Simulation summary

Compound; Symmetry; System; Method; Remark; Result; experiment
FeZr3F15; R-3c; -; r2SCAN+U; -; "highest phonon frequency 654 cm-1; mean phonon frequency 300 cm-1; Debye temperature of the mean phonon frequency 575 K; widest phonon gap 49 cm-1; zero point energy 55.8 meV/atom; isochoric specific heat at 298 K 0.637 J/(g K)"; -
monoclinic Li2SnO3; C2/c; -; r²SCAN; -; "rms displacement at 298 K (O, a) 0.082 Å; rms displacement at 298 K (O, b) 0.082 Å; rms displacement at 298 K (O, c) 0.084 Å"; -
Ba2GaSnP; #11; T/K = 300; r2SCAN+rVV10; -; "cubic forces at classical thermal displacements percent of harmonic 21; four phonon percent of heat carrying phonons scattering 12; tunnelling percent of conductivity 3"; -
Ag2MgGeTe4; #121; T/K = 300; r2SCAN+rVV10; -; "frequency below which heat is carried (50%) 28 cm-1; frequency below which heat is carried (90%) 82 cm-1"; -
t-hafnium(IV) oxide; -; p-type carriers; r2SCAN with spin–orbit coupling; -; "Seebeck coefficient at 300 K (doping 1e+18 per cm³) 787 μV/K; Seebeck coefficient at 300 K (doping 1e+19 per cm³) 589 μV/K; Seebeck coefficient at 300 K (doping 1e+20 per cm³) 392 μV/K; Seebeck coefficient at 300 K (doping 1e+21 per cm³) 206 μV/K"; -
dichromium pentafluoride (Cr2F5); #15; -; r2SCAN+U; -; isochoric specific heat at 298 K 0.716 J/(g K); -
LaPdSbO6; #149; -; r²SCAN; without LO-TO splitting; top optical phonon 675 cm-1; -
alpha-AgGaO2; R-3m; at 600 K; r²SCAN; -; "lattice thermal conductivity (a) 8.9 W/(m K); lattice thermal conductivity (b) 8.9 W/(m K); lattice thermal conductivity (c) 12 W/(m K)"; -
LaPtSi2; Cmcm; -; r²SCAN; -; "resistivity at 300 K (a) 16 μΩ cm; resistivity at 300 K (b) 34 μΩ cm; resistivity at 300 K (c) 16 μΩ cm"; -
K2OsO2Cl4; #139; -; HSE; -; "electronic permittivity 2.83; refractive index 1.68; birefringence 0.088; reflectance below the gap 0.065; electronic polarisability 19.3 Å³ per formula unit"; refractive index 1.665 (tetragonal, single crystal, at 589.3 nm, along c)
tetragonal scheelite BiVO4; I41/a; -; r²SCAN; -; "rms displacement along one axis at 0 K (Bi) 0.036 Å; rms displacement along one axis at 0 K (V) 0.038 Å; rms displacement along one axis at 0 K (O) 0.062 Å"; -
Ba2HfTe2S2; #139; -; r2SCAN with spin–orbit coupling; The undoped crystal's own electrons and holes change the coefficient by 10 μV/K or more up to 10¹⁸ per cm³ at 300 K, up to 10¹⁹ at 600 K and up to 10²⁰ at 900 K, and the second set's often at heavier doping and lower temperature too. Those values, of which some even have their sign reversed, hang on the gap, and on giving electrons and holes the same relaxation time. r2SCAN usually makes a gap too narrow. HSE06 gives these bands a gap of 0.56 eV; "undoped Seebeck coefficient (a, 300 K) -319 μV/K; undoped Seebeck coefficient (a, 600 K) -205 μV/K; undoped Seebeck coefficient (a, 900 K) -166 μV/K; undoped Seebeck coefficient (c, 300 K) 576 μV/K; undoped Seebeck coefficient (c, 600 K) 407 μV/K; undoped Seebeck coefficient (c, 900 K) 360 μV/K"; -
langasite Ba3Fe3TaSi2O14; -; T/K = 600; r2SCAN+U; -; "median free path (heat carriers) 11 nm; median speed (heat carriers) 2.4 km/s; median lifetime (heat carriers) 3.5 ps"; -
SrCaFe(PO4)2; #2; -; r2SCAN+U and HSE06; -; "electronic permittivity 2.81; ionic permittivity 5.82; refractive index 1.67; birefringence 0.028; reflectance below the gap 0.064; electronic polarisability 14.8 Å³ per formula unit"; -
InZr3F15; #167; T/K = 300; r²SCAN; -; "cubic forces at classical thermal displacements percent of harmonic 16; four phonon percent of heat carrying phonons scattering 19; tunnelling percent of conductivity 34"; -
Mg3SeO6; #148; -; r²SCAN; -; "rms displacement along one axis at 298 K (Mg) 0.069 Å; rms displacement along one axis at 298 K (Se) 0.051 Å; rms displacement along one axis at 298 K (O) 0.070 Å"; -